Q: What does HSE06 give for tetragonal ZnMn2Sb2 (P42/nmc, #137)?
A: The theoretical least direct gap is 1.31 eV.

Q: What does HSE06 give for triclinic La3AsO6 (P1, #1)?
A: The theoretical least direct gap is 4.74 eV.

Task: estimate the HSE06 result for trigonal Zn2Ca3Li2As4 (P-3m1, #164).
Answer: theoretical least direct gap 0.97 eV

Task: estimate the r²SCANh result for orthorhombic perovskite AlScO3.
Answer: theoretical least direct gap 6.40 eV, density 4.32 g/cm³ and energy above competing phases 14 meV/atom
In experiments on it, the density is 4.28 g/cm³ (perovskite).

Q: What does HSE06 give for monoclinic CsSb2 (C2/m, #12)?
A: The theoretical least direct gap is 1.26 eV.

Q: What does r²SCAN give for Li3PS4 (Pnma)?
A: The theoretical least direct gap is 2.88 eV.

Q: What does PBE0 give for rhombohedral CrFeF6 (R-3, #148)?
A: The theoretical least direct gap is 4.72 eV and the density is 3.57 g/cm³.

Q: What does r²SCAN give for orthorhombic Pd2F5 (C2221, #20)?
A: The theoretical least direct gap is 0.76 eV.